DFT results

Within DD-PBE0 on HSE06 geometries, a v_{Ge} center in rutile germania (charge 0, spin 1, about Cs symmetry, nucleus: Ge with 6 O at 1.73 to 2.17 Å, 2.96 Å from the atom with the most spin) (remark: a lower, rearranged state exists; the state is in doubt; the ground state is unsure) is found to have a nuclear quadrupole coupling constant CQ of ⁷³Ge of 55.3 MHz and a site spin magnetisation (Voronoi-cell integration) of 0.006 electrons.